* OH-terminated amorphous SiO₂ (4.1 OH nm⁻²), reaction O-[C3H9Si]* + AlEt3 → O-AlEt2* + [C3H9Si]Et (AlEt3 = triethylaluminium) at a full inhibitor layer of (dimethylamino)trimethylsilane (bound by SiMe3(NMe2) + H* → SiC3H9* + C2H7N; 2.8 per nm²), less one molecule per cell,, 1.45 nm² cell: r2SCAN+rVV10 (remark: one patch of a glass that a learned potential made; the slab has a lower form) Bader charge of the reacting O atom at the transition state -1.71 e, Bader charge of the reacting Si atom at the transition state 2.88 e, Bader charge of the reacting Al atom at the transition state 2.45 e, Bader charge of the reacting C atom at the transition state -0.63 e